Calculated properties

InGaZnO4 (amorphous, low density, 5.24 g/cm³), Ga atom (neighbours O at 1.86, 1.88 and 1.88 Å; H at 1.57 Å; nearest metal Zn at 2.94 Å; 1.57 Å from the defect) at an O vacancy holding one H (charge -1; as H on metal; the missing O was bonded to 2 Ga and 2 Zn; nearest metals Ga at 1.8 Å, Zn at 2.5 Å, Ga at 2.9 Å, In at 3.3 Å and Zn at 3.5 Å) by LAK ΔSCF on r2SCAN geometries (remark: not checked against measurements; a learned potential made the glass; it may ionize in a larger cell; metals trap two of the electrons, and in HSE06 such forms are almost never as stable as charge +1; includes a lasting rearrangement of the glass; without the cell's charged background, about 0.2 eV higher per unit of positive charge) → ΔBE(Ga 2p) relative to the Ga mean in the defect-free film -0.19 eV